crystal, system, method, shortest Ge-Mo distance from the solute [Å], atoms-in-molecules (AIM) charge of the Ge solute atom [e], Voronoi volume of the Ge solute [Å3]
Ge at the Σ7 (321)[-111] symmetric tilt grain boundary in bcc Mo, "most stable site, one solute atom per 0.93 nm²", r²SCAN, 2.54, -0.67, 15.3